First-principles data

[DFT-r2SCAN] substitutional Ge on an Zn site with added H near the amorphous HfO2/amorphous InGaZn4O7 interface, at a depth of 2.3 Å in amorphous InGaZn4O7 from interface 1 (remark: one site in one model; not checked against measurements): H binding energy with EF at the valence band edge of a-InGaZn4O7 (free-atom reference, positive = bound) = 4.63 eV, detachment energy of hydrogen as a free atom when the Fermi level lies at midgap of amorphous InGaZn4O7 = 3.97 eV, detachment energy of hydrogen as a free atom when the Fermi level lies at the conduction band edge of amorphous InGaZn4O7 = 3.31 eV
[r2SCAN ΔSCF on r2SCAN+rVV10 geometries] (0001)-oriented β-Si3N4 with surface concentrations of 6.0 × 10¹⁴ NH2/cm² and 6.0 × 10¹⁴ NH/cm², Cl atom (in ClH7HfN3Si; bonded to Si; accepting an H bond from N) of the adsorbed product of the step Hf-N-H* + SiH2Cl2 → Hf-N-SiH2Cl* + HCl (earlier: HfCl4 binds at N-H and loses Cl as HCl, then NH3 replaces the grafted group's Cl with NH2, releasing HCl (three times)), adsorbed at an areal density of 0.67/nm² (remark: its lab check passed, but had no case like this; the product may have lower forms): chlorine 2p3/2 ionisation energy referred to the adsorbate-free surface's vacuum level after calibration against a single measured line = 200.96 eV
[DFT-r2SCAN] interstitial O in non-crystalline In2O3, at a site where it rests at charge 0 as a peroxide ion, with O bonded to In at 2.15 Å, In at 2.40 Å, and O bonded to In at 2.20 Å, In at 2.23 Å, In at 2.26 Å, Fermi level at the conduction band minimum, against ½O2 (remark: a learned potential made the glass; not checked against measurements, and a related check on crystals missed; one site in one model): defect formation energy E^f[X^q] for q = 0 = 0.91 eV, defect formation energy E^f[X^q] for q = -2 = 0.08 eV
[PBEsol at r2SCAN's lattice] 4H-SiC [P63mc], F_C–Ga_Si, 4H polytype, charge 0, Cs symmetry, local vibrational mode: the only one, mainly a stretch of Si-F, in a phonon gap (remark: its lab check passed, but had no case like this): vibrational frequency in the harmonic approximation = 661 cm^-1
[ωB97M-V//ωB97X-D3(BJ)] gas-phase dissociation Ta(NtBu)(NH2)⁺ → Ta(NH2)⁺ + NtBu (remark: not checked against measurements; a ground state's spin is unsure): D(0 K) = 6.34 eV
[a mean-field microkinetic model on rev-vdW-DF2 (worse than guessing on published processes)] Ir thermal ALD on Ir(111) with Ir(acac)(CO)2 as the precursor and H2O as the co-reactant, doses: 10 Pa for 2 s then 100 Pa for 10 s, with 5 s purges, acac: acetylacetonate (remark: this model missed its lab check; the model has no sink for the precursor's carbon, so any that stays limits growth; unlimited, CVD-like growth from an endless supply of gas, with solid C favoured): net growth per cycle (GPC) of Ir at 400 °C = 12 atoms/nm²
[LAK on r2SCAN geometries] amorphous In-Ga oxide (In:Ga = 1:5), Ga atom (bonded to 4 O; 3.42 Å from the defect) at interstitial H (charge -1; as H on metal; nearest metals Ga at 1.6 Å, Ga at 2.6 Å, Ga at 3.1 Å, Ga at 3.2 Å and Ga at 3.3 Å) (remark: such values missed their lab check; a learned potential made the glass; usually not the lowest form at this charge; the sign means little, as η is near 1): quadrupole interaction constant C_Q of the ⁷¹Ga nucleus = 20.4 MHz
[rev-vdW-DF2 on r2SCAN+rVV10 geometries] amorphous SiO2 with one OH group per six Si atoms (Si36O75H6 model), reaction Si-OH + HCl → Si-Cl + H2O of one molecule with one Si-OH bond, single site chosen for low TS energy, bond length: 1.61 Å, attacked Si coordination: 4 O, leaving O coordination: 1 H + 1 Si, bond angle at that O: 125° (remark: barely checked against measurements; the glass is a bond-switching model; probably about 0.2 eV too low, to judge by coupled cluster on molecules; the highest of 2 saddles): relative TS energy ΔETS (w.r.t. the gas-phase reactant and guest-free glass) = 0.62 eV, barrier height from the molecule's lowest-energy configuration adjacent to the bond = 0.87 eV
[r2SCAN+SOC] Ge4 La3 Li4 [Immm], crystal structure from r²SCAN, cell edges a, b, c in order of increasing length: ballistic conductance per unit area across the (001) plane = 0.171 ×10¹⁵ S/m², ballistic conductance per unit area across the (100) plane = 0.266 ×10¹⁵ S/m², ballistic conductance per unit area across the (010) plane = 0.131 ×10¹⁵ S/m², ballistic conductance per unit area across the (110) plane = 0.244 ×10¹⁵ S/m², ballistic conductance per unit area across the (101) plane = 0.263 ×10¹⁵ S/m², ballistic conductance per unit area across the (011) plane = 0.158 ×10¹⁵ S/m²
[DFT-r2SCAN] amorphous mixed oxide of indium, gallium and zinc in the atomic proportions 1:4:1, Ga atom (bonded to 4 O at 1.84 to 1.89 Å) (the lower in coupling of 2 such), defect-free, melt-quenched sample 2 (remark: such values missed their lab check; a learned potential made the glass): quadrupole interaction constant C_Q of the ⁷¹Ga nucleus = -17.6 MHz, asymmetry ηQ of the quadrupole coupling tensor = 0.84
[DFT-r2SCAN] self-trapped holes (a peroxide at charge +2) in amorphous In-Zn oxide (In:Zn = 1:1), charge +2, as a peroxide ion, with O bonded to Zn at 1.99 Å, In at 2.46 Å, and O bonded to In at 2.16 Å, In at 2.22 Å (remark: a learned potential made the glass; the holes would rather be in the valence band): O–O bond distance = 1.497 angstrom, largest harmonic vibrational wavenumber with only the defect atoms free to move = 855 cm^-1, mean Bader atomic charge QB of the specified O atoms = -0.72 e
[rev-vdW-DF2] loss of one H atom from adsorbed CH2C to the Ru(10-11) surface, leaving CHC* and H*: C-H separation at the saddle point for the dissociating bond = 1.52 angstrom, ν‡ (magnitude of the imaginary frequency, fixed slab) = 842 cm^-1, q_Bader(ads) at the TS = -0.71 e, zero-point vibrational energy correction to the forward reaction barrier = -0.15 eV
[PBEsol ΔSCF on r2SCAN geometries] diamond cubic Si [Fd-3m], As on Si's site next to Sn on Si's site, charge +1, atom: Si with 3 Si at 2.35 to 2.36 Å and 1 As at 2.40 Å, 2.4 Å from the defect (remark: such values missed their lab check; one k-point can split like atoms by about 0.3 eV; the frozen core may make Si's shifts 10 to 20% too large): Si 2p core-level binding energy shift from the defect-free crystal = 0.71 eV
[HSE06 on r2SCAN geometries] SnO2 (P42/mnm) doped on the O site at an atomic ratio Cl/(Cl + O) = 1.56% (8.6×10²⁰ cm⁻³), periodically repeated neutral impurities of C2v symmetry, r2SCAN lattice of the pure host, spin-orbit coupling not included (remark: not checked against measurements; another form is close in energy, and other methods may prefer it): height of the Fermi level above the conduction band bottom = 1.145 eV
[transition-state theory on CCSD(T)//ωB97M-V] gas-phase reaction MoO2(acac)2 + NH3 → MoO2(NH2)(acac) + Hacac, acac: acetylacetonato (remark: not checked against measurements; the saddle lies below the separated products; the barrier from the reactants' complex may be much higher): log10(k_obs/s⁻¹) under pseudo-first-order conditions, 100 Pa co-reactant, 200 °C = -1.5, log10(k_obs/s⁻¹) under pseudo-first-order conditions, 100 Pa co-reactant, 300 °C = -0.9, log10(k_obs/s⁻¹) under pseudo-first-order conditions, 100 Pa co-reactant, 400 °C = -0.5
[r2SCAN+rVV10] sphalerite-type AlN with Mg and Si occupying 8.33% and 8.33% of the cation sublattice, respectively, 0 GPa, Al40Mg4Si4N48 quasirandom supercell, single configuration: effective coordination number around N = 3.9, average bond distance of N to its bonded neighbors = 1.882 angstrom